Simulation summary

Formula	Symmetry	Method	Result
GaGeY	P3m1, no. 156	r²SCAN	formation energy from the elements -0.7 eV/atom
CMgZn	F-43m, no. 216	HSE06	calculated lowest direct bandgap 1.56 eV
LiSSe6SiY3	P63, no. 173	r²SCAN+rVV10	magnetic moment 0.0 μ_B/atom
BaZn	Pm-3m, no. 221	r²SCAN+rVV10	magnetic moment 0.0 μ_B/atom
BrCl2GeRb	Pna21, no. 33	at 0 K, r²SCAN	largest component of the clamped Pockels tensor 14.49 pm/V; largest n³r at constant strain 93.8 pm/V; n³r^S/ε in the optimum orientation (ε ∥ applied field) 11.43 pm/V
Co2Os3Ir4C	P-3m1	PBEsol	magnetic moment 0.0 μ_B/atom
Ba2CaI3Cl3	P31m	r²SCAN+rVV10	static dielectric constant ε_0 8
LiB6	Cmmm	r²SCAN	D_calc 2.30 g/cm^3; formation energy with respect to competing phases -15 meV atom⁻¹; cohesive energy of the solid 5.71 eV/atom
Cu2Pd	I4/mmm, no. 139	PBEsol	formation energy from the elements -0.1 eV/atom
InLiPd4Si	P4/mmm, no. 123	r²SCAN	modulus of elasticity in shear 49.7 GPa; E-modulus 133 GPa
Ho5O7Cl	R-3m	r²SCAN, of the electrons alone, at long wavelengths	birefringence 0.069; index of refraction (n) 1.977
O4Rb2TiZn	C2221, no. 20	HSE06	calculated lowest direct bandgap 5.31 eV